First-principles data

r²SCAN + spin-orbit coupling predicts that Y2Co3Al in P63/mmc has a spin magnetisation of 0.46 T.
r²SCAN + spin-orbit coupling gives Y4FeGa12 in Im-3m a spin magnetisation of 0.08 T.
r²SCAN + spin-orbit coupling predicts that Ba3EuI8 in I4/mmm has a spin magnetisation of 0.15 T.
r²SCAN + spin-orbit coupling predicts that CuMn4AlSe8 in F-43m has a spin magnetisation of 0.63 T.
r²SCAN + spin-orbit coupling predicts that Y2Fe3Ni in R-3m has a spin magnetisation of 0.75 T.
r²SCAN + spin-orbit coupling predicts that RbEuIrH6 in F-43m has a spin magnetisation of 0.67 T.
r²SCAN + spin-orbit coupling gives Fe7Ge4 in Cmcm a spin magnetisation of 1.03 T.
r²SCAN + spin-orbit coupling gives ScVZn4 in F-43m a spin magnetisation of 0.41 T.